RhPb₂ (I4/mcm)
functional: r²SCAN
incompressibility: 92 GPa

Sr9Bi2Te6 (C2/m)
functional: HSE06
calculated minimum direct band gap: 0.64 eV

Co3Si4O10(OH)2 (P-1)
functional: r2SCAN+U+rVV10
ΔHf: -2.3 eV atom⁻¹

ZrTl (Cmcm)
functional: r²SCAN
net magnetization: 0.0 μB/atom

famatinite Cu₃SbS₄, (102) surface
functional: RPBE
O adsorption energy (RPBE): 1.84 eV
*OOH adsorption energy ΔE from RPBE: 4.12 eV
energy of adsorption of O minus that of OOH using the Hammer–Hansen–Nørskov revised PBE (RPBE) functional: -2.28 eV

HfTi₃O₈ (P1̄)
functional: r2SCAN+rVV10
net magnetization: 0.0 μB/atom

ZnSeO₄ (Pnma), (011) surface
functional: HSE06, as a correction to r2SCAN+rVV10
HSE06 ionization potential: 9.67 eV
HSE06 electron affinity of the most stable surface: 5.15 eV

Mg₂₉In₂Te₃₂ (P4̄2m), (100) surface
functional: r2SCAN+rVV10
surface formation energy: 0.8 J/m²